Simulation summary

When thermal atomic layer deposition of Al3Sc from ScBr3 followed by Al(CH3)3 on the mixed Al/Sc-terminated Al3Sc(111) surface (doses: 10 Pa for 2 s then 100 Pa for 10 s, with 5 s purges) is calculated with a mean-field microkinetic model on r2SCAN+rVV10//rev-vdW-DF2 (worse than guessing on published processes) (remark: this model missed its lab check; saturation is unsure, as dense layers rebuild the surface; the cycles deposit an excess of the co-reactant's metal, with solid C favoured; the co-reactant alone keeps depositing its own metal; not yet steady), the net GPC (Al, 400 °C) is 4.5 atoms/nm².
When HF-induced Si-Cl cleavage in Si(SiH3)3-Cl (halogen-etched Si cluster model, aqueous) (microsolvated by 2 extra waters, 1 mol/L etchant, associative route) is calculated with LC-ωPBE-D3(BJ)/SMD//B3LYP-D4 (remark: this method missed its lab check), the Gibbs free energy of activation ΔG‡ at 25 °C for the greatest climb from the reactants or any previously reached minimum is 69.6 kJ/mol and the log10 k (Eyring, per bond, k in s⁻¹, 25 °C, 1 M etchant) is 0.6.
We ran HSE06 on r2SCAN geometries on an H atom (neighbours Zn at 1.74 Å (which has 3 O), In at 2.00 Å (4 O); nearest O at 2.73 and 2.74 Å) at an O vacancy holding one H (charge +1; as H on metal; the missing O was bonded to 3 In and 1 Zn; nearest metals Zn at 2.0 Å, In at 2.3 Å, In at 2.4 Å, In at 2.8 Å and In at 2.8 Å) in a-InGaZnO (In:Ga:Zn = 5:1:6) (remark: such values missed their lab check, which had only other elements; a learned potential made the glass) and found that its C_Q(²H) is 0.033 MHz and its EFG asymmetry parameter η is 0.83.
We ran rev-vdW-DF2 on AlCl4(ads) on RuAl(110) with Al/Ru termination (remark: this method missed its lab check; some starts fell apart, so it may be short-lived) and found that its formation energy relative to Al(s), HCl(g) and H2(g) is -6.16 eV.
We ran r2SCAN ΔSCF on r2SCAN+rVV10 geometries on a surface O atom (bonded to 2 In, and to Si of the adsorbate; 0.2 Å above the adsorbate-free surface's top heavy atom) beside reacted SiHCl3 (split into Cl2HSi (on O) and Cl (on In)) on bare (111) surface of cubic bixbyite In2O3 (areal coverage of 0.56 per square nanometer) (remark: its lab check passed, but had no case like this; other products may be lower) and found that its O 1s binding energy (referenced to the vacuum level of the adsorbate-free surface, calibrated to one measured line) is 536.78 eV, its XPS chemical shift of O 1s from the substrate component is 1.85 eV, its initial-state part of BE(O 1s) − BE(substrate O 1s) is 1.02 eV and its O 1s final-state shift vs. the substrate line is 0.83 eV.
We ran PBE0-D3(BJ)/SMD//B3LYP-D4 on Ge(GeH3)(SiH3)2-H + OH⁻ (aqueous Ge-H cleavage, SiGe cluster model) (3 more waters included explicitly, 1 mol dm⁻³ etchant, proceeds directly with no adduct) (remark: this method missed its lab check; the change with temperature is unreliable; ωB97M-V's barriers for Ge and SiGe are far above those from measured etch rates) and found that its log10 k (Eyring, per bond, k in s⁻¹, 80 °C, 1 M etchant) is -7.6.
When the (Ti_Hf + C_O) complex in ferroelectric orthorhombic hafnium oxide (charge -1, spin 1/2, on the O site with 3 Hf at a mean 2.10 Å, about C1 symmetry, nucleus: O with 3 Hf at 2.08 to 2.18 Å and 1 Ti at 2.38 Å, 2.79 Å from the atom with the most spin) is calculated with PBEsol on HSE06 geometries (remark: this charge is never the stable one; the electron may be partly the host's own), the ¹⁷O A_iso is -15.9 MHz, the A_dip(¹⁷O) (A∥ = A_iso + 2A_dip) is -4.60 MHz, the ¹⁷O CQ is -1.55 MHz and the spin-up minus spin-down electron count in the atom's Voronoi cell is 0.034 electrons.
We ran ωB97M-V/SMD//B3LYP-D4 on the aqueous oxidation of the Ge-Ge bond of GeH2(OH)-GeH3 (a cluster model of germanium) by H2O2 with HF (3 further explicit waters, etchant at 1 mol/L, its parts already together, multistep oxidation) (remark: this method missed its lab check) and found that its relative electronic energy of the pre-reactive complex (separated reactants set to zero) is -32.4 kJ/mol, its relative electronic energy of the adduct intermediate (separated reactants set to zero) is -22.8 kJ/mol and its Eel(product complex) − Eel(separated reactants) is -419.6 kJ/mol.
We ran HSE06 ΔSCF on r2SCAN+rVV10 geometries on a surface Zr atom (bonded to 6 O, and to N of the adsorbate; 1.2 Å below the adsorbate-free surface's top heavy atom) beside the adsorbed product of the step O-H* + SiH(NMe2)3 → O-SiH(NMe2)2* + HNMe2 on hydroxylated monoclinic ZrO2(-111), with 4.5 bridging OH per nm² (coverage 0.75 per nm²) (remark: its lab check passed, but had no case like this; its calibration, in a metal, may not carry over; the product may have lower forms; less sure for a transition metal in a compound) and found that its Zr 3d5/2 binding energy (referenced to the vacuum level of the adsorbate-free surface, calibrated to one measured line) is 186.44 eV.
We ran r2SCAN+rVV10 on polar orthorhombic (Pca21) HfO2 with Y on 3.12% of the cation sites and F on 1.56% of the anion sites (stress-free, one quasi-random Hf31YO63F cell, single domain, axis 1 the long one and 3 along the polarization as counted from fluorite) (remark: not checked against measurements) and found that its piezoelectric coefficient d33 is -2.1 pm/V, its piezoelectric coefficient d31 is -2.5 pm/V, its piezoelectric coefficient d32 is -1.8 pm/V, its piezoelectric coefficient d15 is -2.4 pm/V, its piezoelectric coefficient d24 is 6.5 pm/V and its substrate-clamped piezoelectric response d33,f along c is -3.44 pm/V.
When a 2-atom Zn cluster on Ru(0001), with a quarter layer of O in hcp hollows (2×2) (lowest flat-lying form) is calculated with r2SCAN+rVV10 (remark: the slab's magnetism may be an artefact), the d_min(Zn-Zn) in the cluster is 2.53 Å, the nearest-neighbor distance to a surface Ru atom is 2.55 Å, the Σq_Bader over the cluster atoms is 0.62 e, the net spin magnetisation of the cluster by Hirshfeld partitioning is 0.0 Bohr magnetons and the cluster–support adhesion energy, E_adh (gas-phase cluster fixed in the adsorbed geometry as reference, positive for binding) is 3.34 eV.
We ran r2SCAN ΔSCF on r2SCAN+rVV10 geometries on a surface N atom (bonded to H and 3 Ti, and to Al of the adsorbate; 0.2 Å above the adsorbate-free surface's top heavy atom) beside the adsorbed product of the step N-H* + AlMe2(OiPr) → N-AlMe(OiPr)* + CH4 on TiN(111), with a full layer of NH in the places of the next N (coverage 1.08 per nm²) (remark: its lab check passed, but had no case like this; an idealized termination; the product may have lower forms) and found that its N 1s core-level binding energy (CLBE, Fermi-level reference, aligned to one measured peak) is 397.18 eV, its XPS chemical shift of N 1s from the substrate component is -0.03 eV, its initial-state part of BE(N 1s) − BE(substrate N 1s) is -0.71 eV and its N 1s final-state shift vs. the substrate line is 0.68 eV.
We ran r²SCAN on a Ga atom (bonded to 4 O; to 5 O without the defect; 2.23 Å from the defect) at an O vacancy (charge +2; the missing O was bonded to 3 Ga; nearest metals Ga at 1.6 Å, Ga at 2.2 Å, Ga at 2.6 Å, Ga at 3.3 Å and Ga at 3.4 Å) in amorphous Ga-Zn oxide (Ga:Zn = 5:1) (remark: not checked against measurements; a learned potential made the glass; includes a lasting rearrangement of the glass; without the cell's charged background, about 0.2 eV higher per unit of positive charge; with the core hole its sign may differ) and found that its Ga 1s XPS binding energy shift (initial-state approximation) referenced to the mean of all Ga sites in the defect-free film is 0.12 eV and its Ga 1s binding energy shift in the initial-state approximation, relative to the same atom without the defect is 0.09 eV.
We ran ωB97X-D3(BJ) on the vapor-phase oxidative addition (OA) step Co(CH2CHCH2)(CO)2 + HI → CoH(CH2CHCH2)I(CO)2 (remark: a species has a lower, rearranged form; the path may end in a higher isomer of the product) and found that its Co Hirshfeld charge (product) is 0.01 e.
When Be on Ga's site next to a vacancy of Ga in wurtzite GaN (P63mc) (charge -2, spin 1, about C1 symmetry, nucleus: Ga with 4 N at 1.93 to 1.97 Å, 1.93 Å from the atom with the most spin) is calculated with HSE06 (remark: the isotropic part lacks core polarization), the Fermi contact term for ⁶⁹Ga is -58.3 MHz and the Ga-69 dipolar hyperfine constant A_dip (A∥ = A_iso + 2A_dip) is 2.08 MHz.
When Hf on Si's site near the interface of HfO2 on Si(001) (8.1 Å into the Si from interface 2, the lower (001) face of Si against HfO2, at a site bonded to 4 Si) is calculated with HISS (remark: one site in one model; shallow levels aren't counted; includes a wider rearrangement of the stack; its depth differs with its charge), the most stable defect charge state with the Fermi energy at the top of the silicon valence band is 2 e and the equilibrium defect charge for the Fermi level at EC of Si is 0.00 e.
When the Co_Cu + O_i defect complex in copper (Cu) (Fm-3m) (108-site cell, d_pair = 4.04 Å, 1 host neighbor in common, CN(O–Cu) = 6) is calculated with r²SCAN, the minimum O-Cu distance is 1.96 Å.
We ran HISS on vanadium substituting for lanthanum in A-lanthanum oxide (net magnetization 2 μB (q = 0), 3 μB (q = -1)) (remark: one vibration describes it poorly; the host also self-traps holes; such barriers missed their lab check, and real ones can be far lower) and found that its classical thermal barrier for hole capture from the 1D configuration-coordinate model, starting charge state -1 is 2.19 eV.
When Cu3Sn (Pmmn) (D0a with b < c < a, tensile loading in the [001] direction, remaining five stress components at zero) is calculated with r²SCAN, the E_strain at tensile strain ε = 15% is 53.7 meV atom⁻¹, the E_strain at tensile strain ε = 16.2% is 60.8 meV atom⁻¹ and the E_strain at tensile strain ε = 17.5% is 67.9 meV atom⁻¹.
We ran ωB97M-V/C-PCM//B3LYP-D4 on the aqueous cleavage of the Si-C bond of Si(OH)2F-CH2SiH3 (a cluster model of SiC or SiCO) by OH⁻ with N(CH3)4⁺ (associative route in 1 M pre-associated etchant with 3 extra explicit solvent waters) (remark: this method missed its lab check) and found that its free energy of the pre-reaction complex with respect to the isolated reactants at 25 °C is -32.3 kJ/mol, its activation free energy from the separated reactants to the first transition state (Si–O bond formation) at 25 °C is 21.8 kJ/mol, its ΔG(separated reactants → intermediate adduct) at 25 °C is -17.3 kJ/mol, its ΔG‡(TS2) with respect to the separated reactants for Si–C scission with H transfer at 25 °C is 78.1 kJ/mol and its relative Gibbs energy of the post-reaction complex (25 °C, separated reactants as zero) is -106.2 kJ/mol.
When Al(CH3)3(a) → Al(CH3)2(a) + CH3(a) at the Al-terminated Ni2Al3(10-11) surface is calculated with rev-vdW-DF2 (remark: this method missed its lab check; the saddle has no imaginary mode on a rigid slab), the forward activation barrier from the adsorbed reactant is 0.00 eV and the ETS − E(gas-phase reactant) is -1.17 eV.
We ran rev-vdW-DF2 on an ordered monolayer of the thiol C11H22S (R-SH → RS* + ½ H2, R = undec-10-enyl) on bare Au(111) surface (remark: this kind of calculation missed its lab check; without the metal adatoms that real thiolates bind; without the herringbone reconstruction) and found that its coverage Γ of lowest E per molecule (tested at 3.92, 4.58 and 5.49) is 4.58 molecules/nm².
We ran r²SCAN on an additional indium atom in the amorphous Zr2Al2O7 matrix (charge state q = +2, electron chemical potential at midgap, average over the cells' most stable sites) (remark: not checked against measurements; a learned potential made the glass) and found that its solution energy relative to bulk In is 1.30 eV and its solution energy with a gas-phase In atom as reference is -1.10 eV.
When the reaction Si-N + CH3OH → Si-OCH3 + H-N of one molecule with one Si-N bond in amorphous SiOCN with 11% H (modelled as Si40O40N18C10H14) (at one 1.74 Å bond picked for a low transition state, with the attacked Si bonded to 1 O and 3 N, and the leaving N to 3 Si at angles of 110° and 115° to the bond) is calculated with r2SCAN+rVV10 (remark: barely checked against measurements; the glass is a bond-switching model; probably about 0.2 eV too low, to judge by coupled cluster on molecules; the attacked bond doesn't fully break), the transition-state energy relative to the gas-phase molecule and pristine glass is 0.04 eV and the ETS − E(lowest state of the molecule beside the bond) is 0.85 eV.
We ran r²SCAN on V_O–N complex near the a-HfO2/a-InGa3Zn2O8 interface (distance from interface 1 into the amorphous InGa3Zn2O8: 2.5 Å) (remark: one site in one model; the glass itself may hold the carrier; includes a wider rearrangement of the stack; its depth differs with its charge; the same calculation in HSE06 missed its lab check) and found that its ε(+5/+4) − E_VBM, a-InGa3Zn2O8 is 0.18 eV.
When a free-standing 0.73 nm thick (001) film of ZrSi2 (Cmcm) (4 atomic layers) is calculated with r²SCAN, the density of states at the Fermi level is 0.377 states/(eV atom).
When a Zn atom (bonded to 4 O at 1.94 to 2.06 Å) (the higher in coupling of 2 such) in amorphous Ga-Zn oxide (Ga:Zn = 1:5) (defect-free, quenched sample 3) is calculated with HSE06 on r2SCAN geometries (remark: such values missed their lab check; a learned potential made the glass), the ⁶⁷Zn NQCC (C_Q) is 20.3 MHz.
When the reaction CO* → C* + O* on Ni/Si-terminated NiSi(111) precovered with 8.6 CO per nm² (slab cell with a surface area of 1.16 nm²) is calculated with RPBE//rev-vdW-DF2 (remark: not checked against measurements; the layer rearranges into a higher form than its reference, and a lower one may exist; the surface itself rearranges), the surface reaction energy ΔE, each adsorbate in its own cell is -0.95 eV.
When an N vacancy with added 2 H near the interface of Si3N4 on Si(001) (0.3 Å into the amorphous Si3N4 from interface 1) is calculated with HISS (remark: one site in one model; one charge is only metastable; the passivant doesn't stay bonded at the defect; the same calculation in HSE06 missed its lab check), the thermodynamic transition level ε(+3/+1) relative to the Si valence band maximum is -0.53 eV and the thermodynamic transition level ε(+2/+1) relative to the Si valence band maximum is -1.09 eV.
When atomic I adsorbed on Rh(111) precovered with 2.5 Me-amd per nm² (1.57 nm² cell, Me-amd: N,N'-dimethylacetamidinate) is calculated with rev-vdW-DF2 (remark: this method missed its lab check on clean surfaces), the E_ads (negative if bound) is -3.43 eV.
We ran HISS on Al on N's site in wurtzite AlN (P63mc) (net spin 3 μB at charge +1 and 2 μB at charge 0) (remark: the carrier changes its orbital on the way; from an extrapolated curve; such barriers missed their lab check, and real ones can be far lower) and found that its classical barrier to electron trapping by the defect in charge state +1, from configuration-coordinate curves is 1.04 eV.
We ran HSE06 ΔSCF on r2SCAN+rVV10 geometries on a C atom (bonded to 3 H and N; one of 4 alike) of intact adsorbed Hf(NEtMe)4 on bare (100)-oriented silicon surface with asymmetric dimers in a primitive (2×2) pattern (areal coverage of 0.42 per square nanometer) (remark: not checked against measurements) and found that its carbon 1s core-electron binding-energy shift relative to C bonded to 3 H and N in gaseous Hf(NEtMe)4, averaged over 4 such atoms is 0.04 eV.